DFT results

Formula & Case & Method & Distance from As to N (the 4 nearest N) [Å] & Stretching force constant between As and N (the 4 nearest N) [eV/Å²] \\
\hline
wurtzite gallium nitride & arsenic substitutional on gallium (AsGa), charge +2 & DFT (PBEsol) & 1.85 & 12.2 \\